* low quartz (silicon(IV) oxide), Ge_Si–B_Si pair, charge 0, spin 1/2, about C1 symmetry, nucleus: B with 3 O at 1.37 Å, part of the defect, 2.31 Å from the atom with the most spin: HSE06 nuclear quadrupole coupling constant of ¹¹B 3.37 MHz, η_Q 0.08, atomic spin population (Voronoi partitioning) -0.003 electrons, p-projected spin magnetization within the atom's PAW sphere -0.001 electrons
* amorphous mixed oxide of indium, gallium and zinc in the atomic proportions 3:1:2, In atom (bonded to 5 O at 2.09 to 2.19 Å), pristine structure from quench run 7: r2SCAN with semicore states (remark: such values missed their lab check, which had only other elements; a learned potential made the glass) indium-115 quadrupolar coupling C_Q -191 MHz
* Si(111) terminated with one F per outermost Si atom, etch step (*Si)3Si• + Br2(g) → (*Si)3SiBr + Br(g) (the dangling bond taking Br from Br2), cell area 1.15 nm²: RPBE//r2SCAN+rVV10 (remark: not checked against measurements) desorption energy of the gaseous reaction product 0.03 eV
* Li/Si co-substituted wurtzite GaN with cation-site fractions of 12.5% Li and 25% Si, no applied stress, one SQS realization with cell contents Ga30Si12Li6N48, uniformly poled (one domain): r2SCAN+rVV10 (remark: not checked against measurements) stiffness matrix element C11 341 GPa, stiffness matrix element C12 120 GPa, stiffness matrix element C13 90 GPa, stiffness matrix element C33 376 GPa, stiffness matrix element C44 96 GPa